Simulation summary

wolframite indium tantalate ((001) in-plane biaxial strain of +1%) was studied in DFT-HSE06, where its lowest zone-centre optic mode frequency (negative when imaginary) equals 107.2 1/cm. Within DFT-HSE06, GaIrO₄ (I4₁md, No. 109) is found to have a lowest zone-centre optic mode frequency (negative when imaginary) of 146.6 1/cm. scandium digermanide (Cmcm, No. 63) was studied in DFT (LDA), where its lowest zone-centre optic mode frequency (negative when imaginary) equals 89.70 1/cm. Within rVV10, rubidium hexachlorozirconate (R-3, No. 148) is found to have a lowest zone-centre optic mode frequency (negative when imaginary) of 18.57 1/cm. Within DFT-PBEsol, Re3Al2Si4 (C2) is found to have a lowest zone-centre optic mode frequency (negative when imaginary) of 112.0 1/cm. Within DFT-HSE06, zinc telluride (P6₄22, No. 181) ((11-20) in-plane biaxial strain of -1.2%) is found to have a lowest zone-centre optic mode frequency (negative when imaginary) of 50.30 1/cm. Within DFT-HSE06, SnAuSr (P4/nmm, No. 129) is found to have a lowest zone-centre optic mode frequency (negative when imaginary) of 26.48 1/cm. NiIrZrCd (F-43m, No. 216) was studied in DFT (LDA), where its lowest zone-centre optic mode frequency (negative when imaginary) equals 132.8 1/cm.